DFT results

Compound & System & Method & Remark & Result \\
\hline
amorphous SiO$_{2}$ surface with an OH density of 4.1 nm⁻² & reaction O-H* + Ru(EtCp)(dmpd) → O-Ru(EtCp)* + Hdmpd (Ru(EtCp)(dmpd) = (2,4-dimethylpentadienyl)(ethylcyclopentadienyl)ruthenium) at a full inhibitor layer of acetic acid (bound by AcOH + OH* → C2H3O2* + H2O; 3.4 per nm²), less one molecule per cell,, 1.45 nm² surface unit cell, gas-phase pressure of 10 Pa & transition-state theory on rev-vdW-DF2//r2SCAN+rVV10 & not checked against measurements; one patch of a glass that a learned potential made; the slab has a lower form; with estimated vibrations & log10 of the net rate per site in s⁻¹, ignoring competing reactions (150 °C) -10.6; log10 of the net rate per site in s⁻¹, ignoring competing reactions (250 °C) -8.8; log10 of the net rate per site in s⁻¹, ignoring competing reactions (350 °C) -7.6 \\
bare Ru(0001) & reaction HfCp(NMe2)3 → Hf(C5H5)(NMe2)2* + NMe2* (HfCp(NMe2)3 = (cyclopentadienyl)tris(dimethylamido)hafnium) at a full inhibitor layer of 3-hexyne (bound by hexyne → C6H9* + ½ H2; 3.2 per nm²), less one molecule per cell,, 1.57 nm² cell, gas at 10 Pa & transition-state theory on rev-vdW-DF2//r2SCAN+rVV10 & not checked against measurements; the product can fall back, so it assumes a further step that takes 1 s; with estimated vibrations & log10 of the net rate per site in s⁻¹, ignoring competing reactions (150 °C) -31.8; log10 of the net rate per site in s⁻¹, ignoring competing reactions (250 °C) -29.6; log10 of the net rate per site in s⁻¹, ignoring competing reactions (350 °C) -28.1 \\
amorphous HfO$_{2}$ surface with an OH density of 6.7 nm⁻² & reaction O-H* + Hf(NMe2)4 → O-Hf(NMe2)3* + HNMe2 (Hf(NMe2)4 = tetrakis(dimethylamido)hafnium) at a full inhibitor layer of 1,2,4-triazole (bound by triazole + OH* → C2H2N3* + H2O; 4.2 per nm²), less one molecule per cell,, 1.19 nm² surface unit cell, gas-phase pressure of 10 Pa & transition-state theory on HSE06-D3(BJ)//r2SCAN+rVV10 & not checked against measurements; from a constrained structure, not a true saddle; one patch of a glass that a learned potential made; the top may be a constrained point on the way into the layer; with estimated vibrations & log10 of the net rate per site in s⁻¹, ignoring competing reactions (150 °C) -2.2; log10 of the net rate per site in s⁻¹, ignoring competing reactions (250 °C) -3.3; log10 of the net rate per site in s⁻¹, ignoring competing reactions (350 °C) -4.0 \\
amorphous Si$_{3}$N$_{4}$ with surface densities of 4.3 NH$_{2}$ and 4.3 NH per nm² & reaction N-H* + MoO2(acac)2 → N-MoO2(acac)* + Hacac (MoO2(acac)2 = bis(acetylacetonato)dioxomolybdenum) at a full inhibitor layer of acetic acid (bound by AcOH + NH2* → C2H3O2* + NH3; 4.3 per nm²), 1.16 nm² surface unit cell, gas-phase pressure of 10 Pa & transition-state theory on ωB97M-V//r2SCAN+rVV10 & not checked against measurements; an unconfirmed saddle; its edge-sharing tetrahedra may be unusually reactive; one patch of a glass that a learned potential made; the slab has a lower form; with estimated vibrations & log10 of the net rate per site in s⁻¹, ignoring competing reactions (150 °C) -15.0; log10 of the net rate per site in s⁻¹, ignoring competing reactions (250 °C) -13.0; log10 of the net rate per site in s⁻¹, ignoring competing reactions (350 °C) -11.6 \\
2×1-reconstructed Si(100) with both atoms of each dimer terminated by one H apiece & reaction [C4H9O3P]H* + MoCl5 → [C4H9O3P]MoCl4* + HCl at a full inhibitor layer of butylphosphonic acid (bound by BuPO3H2 + H* → PC4H10O3* + H2; 5.1 per nm²), 1.18 nm² surface unit cell, gas-phase pressure of 10 Pa & transition-state theory on HSE06-D3(BJ)//r2SCAN+rVV10 & not checked against measurements; a chelated product may be lower; from a constrained structure, not a true saddle; its electronic state is in doubt; the separated products may be too high; the true top may be higher; with estimated vibrations & log10 of the net rate per site in s⁻¹, ignoring competing reactions (250 °C) -15.6; log10 of the net rate per site in s⁻¹, ignoring competing reactions (400 °C) -12.2; log10 of the net rate per site in s⁻¹, ignoring competing reactions (550 °C) -9.9 \\
amorphous MoO$_{3}$ with 4.1 × 10¹⁴ OH/cm² (model of Mo native oxide) & reaction hexyne → C6H10* (in which its C bonds to the surface's O; hexyne = 3-hexyne), 1.46 nm² surface unit cell, gas-phase pressure of 10 Pa & transition-state theory on r2SCAN+rVV10 & this method missed its lab check on sticking probabilities; one patch of a glass that a learned potential made; the path was followed in a higher electronic state; with estimated vibrations & log10 of the net rate per site in s⁻¹, ignoring competing reactions (150 °C) -8.0; log10 of the net rate per site in s⁻¹, ignoring competing reactions (250 °C) -6.6; log10 of the net rate per site in s⁻¹, ignoring competing reactions (350 °C) -5.7; log10 of the net rate per site in s⁻¹, ignoring competing reactions (450 °C) -4.9 \\
amorphous Al$_{2}$O$_{3}$ surface with an OH density of 7.2 nm⁻² & reaction O-[C3H9Si]* + MoCl5 → O-MoCl4* + [C3H9Si]Cl at a full inhibitor layer of (dimethylamino)trimethylsilane (bound by SiMe3(NMe2) + H* → SiC3H9* + C2H7N; 2.7 per nm²), 1.11 nm² surface unit cell, gas-phase pressure of 10 Pa & transition-state theory on optB88-vdW//r2SCAN+rVV10 & not checked against measurements; one patch of a glass that a learned potential made; the slab has a lower form; with estimated vibrations & log10 of the net rate per site in s⁻¹, ignoring competing reactions (250 °C) -8.3; log10 of the net rate per site in s⁻¹, ignoring competing reactions (400 °C) -6.9; log10 of the net rate per site in s⁻¹, ignoring competing reactions (550 °C) -5.9 \\
bare Mo(110) & reaction Ru(EtCp)2 → Ru(EtCp)* + EtCp* (Ru(EtCp)2 = bis(ethylcyclopentadienyl)ruthenium) at a full inhibitor layer of pyridine (bound by pyridine → C5H4N* + ½ H2; 4.6 per nm²), 1.54 nm² cell, gas at 10 Pa & transition-state theory on rev-vdW-DF2//r2SCAN+rVV10 & not checked against measurements; from a constrained structure, not a true saddle; the final products' energy is unknown; with estimated vibrations & log10 of the net rate per site in s⁻¹, ignoring competing reactions (150 °C) -73.7; log10 of the net rate per site in s⁻¹, ignoring competing reactions (250 °C) -59.9; log10 of the net rate per site in s⁻¹, ignoring competing reactions (350 °C) -50.5 \\
bare W(110) surface & reaction HfI4 → HfI3* + I* at a full inhibitor layer of butanethiol (bound by BuSH → C4H9* + S* + ½ H2; 2.7 per nm²), 1.48 nm² surface unit cell, gas-phase pressure of 10 Pa & transition-state theory on optB88-vdW//r2SCAN+rVV10 & not checked against measurements; from a constrained structure, not a true saddle; the inhibitors move aside, over an unknown barrier; the product can fall back, so it assumes a further step that takes 1 s; the top may be a constrained point on the way into the layer; with estimated vibrations & log10 of the net rate per site in s⁻¹, ignoring competing reactions (150 °C) -0.7; log10 of the net rate per site in s⁻¹, ignoring competing reactions (250 °C) -2.4; log10 of the net rate per site in s⁻¹, ignoring competing reactions (350 °C) -4.3 \\
clean TiN(100) & reaction RuCp2 → C10H9Ru* + H* (by C-H scission, with the H going to the surface's N; RuCp2 = bis(cyclopentadienyl)ruthenium) at a full inhibitor layer of pyridine (bound by pyridine → C5H4N* + ½ H2; 4.5 per nm²), 1.78 nm² surface unit cell, gas-phase pressure of 10 Pa & transition-state theory on rev-vdW-DF2//r2SCAN+rVV10 & not checked against measurements; from a constrained structure, not a true saddle; the final products' energy is unknown; with estimated vibrations & log10 of the net rate per site in s⁻¹, ignoring competing reactions (150 °C) -42.4; log10 of the net rate per site in s⁻¹, ignoring competing reactions (250 °C) -34.2; log10 of the net rate per site in s⁻¹, ignoring competing reactions (350 °C) -28.7 \\
amorphous TiO$_{2}$ surface with an OH density of 4.1 nm⁻² & reaction O-H* + Ru(cymene)(chd) → O-Ru(chd)(cymene·H)* (Ru(cymene)(chd) = (1,3-cyclohexadiene)(p-cymene)ruthenium), 1.46 nm² surface unit cell, gas-phase pressure of 10 Pa & transition-state theory on HSE06-D3(BJ)//r2SCAN+rVV10 & r2SCAN+rVV10 missed its lab check on sticking probabilities; a lower path may exist; one patch of a glass that a learned potential made; the product can fall back, so it assumes a further step that takes 1 s; with estimated vibrations & log10 of the net rate per site in s⁻¹, ignoring competing reactions (150 °C) -9.2; log10 of the net rate per site in s⁻¹, ignoring competing reactions (250 °C) -8.3; log10 of the net rate per site in s⁻¹, ignoring competing reactions (350 °C) -9.5; log10 of the net rate per site in s⁻¹, ignoring competing reactions (450 °C) -10.5 \\
Cu$_{2}$O(100) model of the Cu native oxide, with 5.6 bridging OH sites per nm² & reaction O-H* + RuCpEt(CO)2 → O-RuEt(CO)2* + CpH (RuCpEt(CO)2 = dicarbonyl(cyclopentadienyl)(ethyl)ruthenium), 1.43 nm² surface unit cell, gas-phase pressure of 10 Pa & transition-state theory on r2SCAN+rVV10 & this method missed its lab check on sticking probabilities; a higher saddle may lie on the way & log10 of the net rate per site in s⁻¹, ignoring competing reactions (150 °C) -6.8; log10 of the net rate per site in s⁻¹, ignoring competing reactions (250 °C) -5.8; log10 of the net rate per site in s⁻¹, ignoring competing reactions (350 °C) -5.2; log10 of the net rate per site in s⁻¹, ignoring competing reactions (450 °C) -4.7 \\
bare Cu(111) surface & reaction CoCp2 → C10H9Co* + H* (by C-H scission; CoCp2 = bis(cyclopentadienyl)cobalt) at a full inhibitor layer of butanethiol (bound by BuSH → C4H9S* + ½ H2; 6.1 per nm²), 1.48 nm² surface unit cell, gas-phase pressure of 10 Pa & transition-state theory on optB88-vdW//r2SCAN+rVV10 & not checked against measurements; a structure isn't fully relaxed; a surface atom is drawn up, over an unknown barrier; from a constrained structure, not a true saddle; includes a rearrangement of the surface; the final products' energy is unknown; the inhibitors move aside, over an unknown barrier; with estimated vibrations & log10 of the net rate per site in s⁻¹, ignoring competing reactions (150 °C) -39.3; log10 of the net rate per site in s⁻¹, ignoring competing reactions (250 °C) -32.0; log10 of the net rate per site in s⁻¹, ignoring competing reactions (350 °C) -27.1 \\
AlN(0001), with NH2 on three in four of the top Al atoms and NH3 on the rest, carrying the product of Ru(tmm)(CO)3 → Ru(tmm)(CO)2* + CO & reaction Ru(tmm)(CO)2* + H2 → Ru(tmm)(CO)2(H2) (which leaves the surface), 1.00 nm² cell, gas at 10 Pa & transition-state theory on optB88-vdW//r2SCAN+rVV10 & not checked against measurements; the polar slab has an unscreened field; the precursor's own reaction is doubtful & log10 of the net rate per site in s⁻¹, ignoring competing reactions (150 °C) -4.1; log10 of the net rate per site in s⁻¹, ignoring competing reactions (250 °C) -2.5; log10 of the net rate per site in s⁻¹, ignoring competing reactions (350 °C) -1.3; log10 of the net rate per site in s⁻¹, ignoring competing reactions (450 °C) -0.4 \\
disordered RuO2 layer on Ru(0001), with 3.8 OH per nm² (a model of ruthenium's native oxide) & reaction O-[C3H9Si]* + Hf(NMe2)4 → O-Hf(NMe2)3* + [C3H9Si]NMe2 (Hf(NMe2)4 = tetrakis(dimethylamido)hafnium) at a full inhibitor layer of (dimethylamino)trimethylsilane (bound by SiMe3(NMe2) + H* → SiC3H9* + C2H7N; 2.5 per nm²), 1.57 nm² cell, gas at 10 Pa & transition-state theory on rev-vdW-DF2//r2SCAN+rVV10 & not checked against measurements; a structure isn't fully relaxed; an upper limit; from a constrained structure, not a true saddle; its electronic state is in doubt; one patch of a glass that a learned potential made; the final products' energy is unknown; the true top may be higher; with estimated vibrations & log10 of the net rate per site in s⁻¹, ignoring competing reactions (150 °C) -29.2; log10 of the net rate per site in s⁻¹, ignoring competing reactions (250 °C) -24.6; log10 of the net rate per site in s⁻¹, ignoring competing reactions (350 °C) -21.5 \\
amorphous Si$_{2}$N$_{2}$O substrate exposing 1.7 NH$_{2}$, 3.4 OH and 3.4 NH sites per square nanometer & reaction Ge2H6 → Ge2H5* + H* (with the H going to the surface's N or O, opening one of the surface's Si-N bonds), 1.18 nm² surface unit cell, gas-phase pressure of 10 Pa & transition-state theory on ωB97M-V//r2SCAN+rVV10 & r2SCAN+rVV10 missed its lab check on sticking probabilities; an unconfirmed saddle; its edge-sharing tetrahedra may be unusually reactive; one patch of a glass that a learned potential made; the product can fall back, so it assumes a further step that takes 1 s; the saddle may be that of another motion; the slab has a lower form; with estimated vibrations & log10 of the net rate per site in s⁻¹, ignoring competing reactions (150 °C) -15.4; log10 of the net rate per site in s⁻¹, ignoring competing reactions (250 °C) -14.3; log10 of the net rate per site in s⁻¹, ignoring competing reactions (350 °C) -14.1; log10 of the net rate per site in s⁻¹, ignoring competing reactions (450 °C) -13.9 \\
clean C54-TiSi$_{2}$(001) surface & reaction MoO2Cl2 → MoOCl2* + O* at a full inhibitor layer of butanal (bound by butanal → C4H7O* + H*; 3.8 per nm²), 1.57 nm² surface unit cell, gas-phase pressure of 10 Pa & transition-state theory on r2SCAN+rVV10 & not checked against measurements; other bonds change too; the inhibitors move aside, over an unknown barrier; the product can fall back, so it assumes a further step that takes 1 s; the slab has a lower form; with estimated vibrations & log10 of the net rate per site in s⁻¹, ignoring competing reactions (250 °C) 4.2; log10 of the net rate per site in s⁻¹, ignoring competing reactions (400 °C) 4.1; log10 of the net rate per site in s⁻¹, ignoring competing reactions (550 °C) 1.3 \\
amorphous Ta$_{2}$O$_{5}$ surface with an OH density of 4.7 nm⁻² & reaction O-H* + Ru(EtCp)(NC4H4) → O-Ru(NC4H4)* + EtCpH (Ru(EtCp)(NC4H4) = (ethylcyclopentadienyl)(pyrrolyl)ruthenium), 1.27 nm² surface unit cell, gas-phase pressure of 10 Pa & transition-state theory on rev-vdW-DF2//r2SCAN+rVV10 & this method missed its lab check on sticking probabilities; one patch of a glass that a learned potential made; the product can fall back, so it assumes a further step that takes 1 s; the slab has a lower form; with estimated vibrations & log10 of the net rate per site in s⁻¹, ignoring competing reactions (150 °C) -16.5; log10 of the net rate per site in s⁻¹, ignoring competing reactions (250 °C) -10.2; log10 of the net rate per site in s⁻¹, ignoring competing reactions (350 °C) -7.2; log10 of the net rate per site in s⁻¹, ignoring competing reactions (450 °C) -5.9 \\